L21 Pd2ZrIn by r²SCAN -> absorption of a small sphere in water (400 to 700 nm) 15 μm²/μm³, absorption of a small sphere in water (700 to 1350 nm) 8.9 μm²/μm³
Sr2MgZnBi4 (space group No. 119) by r²SCAN+rVV10 -> absorption of a small sphere in water (400 to 700 nm) 9.1 μm²/μm³, absorption of a small sphere in water (700 to 1350 nm) 12 μm²/μm³
La3WC3 (space group No. 63) by r²SCAN -> absorption of a small sphere in water (400 to 700 nm) 14 μm²/μm³, absorption of a small sphere in water (700 to 1350 nm) 5.7 μm²/μm³
Ti3GeCN (space group No. 164) by r²SCAN -> absorption of a small sphere in water (400 to 700 nm) 17 μm²/μm³, absorption of a small sphere in water (700 to 1350 nm) 4.4 μm²/μm³
Y4Bi2PSe (space group P2/m) by r²SCAN+rVV10 -> absorption of a small sphere in water (400 to 700 nm) 11 μm²/μm³, absorption of a small sphere in water (700 to 1350 nm) 6.7 μm²/μm³
BaPtGa (space group P213) by r²SCAN -> absorption of a small sphere in water (400 to 700 nm) 17 μm²/μm³, absorption of a small sphere in water (700 to 1350 nm) 9.2 μm²/μm³
Sc6IrGe2 (space group No. 189) by r²SCAN -> absorption of a small sphere in water (400 to 700 nm) 16 μm²/μm³, absorption of a small sphere in water (700 to 1350 nm) 6.4 μm²/μm³
BaAu2SnGe (space group No. 129) by r²SCAN -> absorption of a small sphere in water (400 to 700 nm) 22 μm²/μm³, absorption of a small sphere in water (700 to 1350 nm) 6.3 μm²/μm³
Sr2CaPt (space group No. 63) by r²SCAN+rVV10 -> absorption of a small sphere in water (400 to 700 nm) 45 μm²/μm³, absorption of a small sphere in water (700 to 1350 nm) 7.8 μm²/μm³
Zr2Ta2Rh (space group I4/mmm) by r²SCAN -> absorption of a small sphere in water (400 to 700 nm) 14 μm²/μm³, absorption of a small sphere in water (700 to 1350 nm) 4.0 μm²/μm³
Mg5RhAg4 (space group P4/mmm) by r²SCAN -> absorption of a small sphere in water (400 to 700 nm) 19 μm²/μm³, absorption of a small sphere in water (700 to 1350 nm) 2.8 μm²/μm³
TiGe (space group No. 62) by r²SCAN -> absorption of a small sphere in water (400 to 700 nm) 15 μm²/μm³, absorption of a small sphere in water (700 to 1350 nm) 5.4 μm²/μm³
Mg4Pt5Zn (space group No. 123) by r²SCAN -> absorption of a small sphere in water (400 to 700 nm) 19 μm²/μm³, absorption of a small sphere in water (700 to 1350 nm) 5.1 μm²/μm³
LiPdAl2 (space group No. 225) by r²SCAN -> absorption of a small sphere in water (400 to 700 nm) 21 μm²/μm³, absorption of a small sphere in water (700 to 1350 nm) 5.4 μm²/μm³
NdPt2Ge2 (space group No. 129) by r²SCAN -> absorption of a small sphere in water (400 to 700 nm) 20 μm²/μm³, absorption of a small sphere in water (700 to 1350 nm) 6.3 μm²/μm³
Mg4NiSb (space group Immm) by r²SCAN -> absorption of a small sphere in water (400 to 700 nm) 12 μm²/μm³, absorption of a small sphere in water (700 to 1350 nm) 4.4 μm²/μm³